Simulation summary

Formula  Space group  Case  Functional  Remark  Surface formation energy [J/m2]
V-W-Fe compound VWFe6  P-6m2  (10-10)-oriented surface  DFT (r2SCAN)  -  2.3
BeInAl2SiN5(001) slab  P21  -  DFT (r2SCAN)  -  1.8
SrSi6  Cmcm  (110) surface, another cut  DFT (r2SCAN)  -  0.8
Y2TiO2N2(10-14) slab  R3m  -  DFT (r2SCAN)  -  1.3
Zr-Rh-Ir compound ZrRh4Ir  P4/mmm  (111)-oriented surface  DFT (r2SCAN)  -  2.5
mercury tin arsenide HgSn2As2  P-3m1  (0001)-oriented surface  r2SCAN+rVV10  -  0.3
Sc-Mn-Co compound Sc2MnCo3  P63/mmc  (20-23)-oriented surface  r2SCAN+rVV10  -  2.3
Be13Si3B6C2(10-2) slab  P1  -  DFT (r2SCAN)  may be polar  1.9
ZnMnGeO4(201) slab  Pnma  -  r2SCAN+U  -  0.9
Co6AlGe  P4/mmm  (001) surface  DFT (r2SCAN)  -  2.3
Mn2CuAl  P4/mmm  (103) surface  DFT (r2SCAN)  -  1.7
MgFe2Ir4Al  P4/mmm  (113) surface  DFT (r2SCAN)  -  2.6
Hg3AuSi2OF13(1-10) slab  P1  -  DFT (r2SCAN)  may be polar  0.4
alpha-antimony dioxide(111) slab  -  -  DFT (r2SCAN)  -  1.0
lutetium cobalt carbide LuCoC  P42/mmc  (102)-oriented surface  DFT-PBEsol  -  2.0
Nd2TiVO6  P21/c  (010) surface  DFT (r2SCAN)  -  1.4
Th-Sc-Co-Pd compound Th4ScCoPd14  C2/m  (100)-oriented surface  DFT (r2SCAN)  -  1.5
KNbF6  Fm-3m  (210) surface  DFT (r2SCAN)  -  0.1
mullite-type Bi2Fe4O9(110) slab  -  -  DFT (r2SCAN)  -  0.9
calcium metaborate (CaB2O4)  P63  (10-10)-oriented surface  DFT (r2SCAN)  -  1.3
BeH(BH4)  I-4  (110) surface  DFT (r2SCAN)  -  0.0
strontium diiodide (SrI2)  Pbca  (110)-oriented surface  r2SCAN+rVV10  -  0.3
Fe-Ni-Pt-Ga compound Fe4NiPt2Ga  I4/mmm  (112)-oriented surface  DFT (r2SCAN)  -  2.1
Zn3TeSe2(100) slab  Imm2  -  r2SCAN+rVV10  -  0.5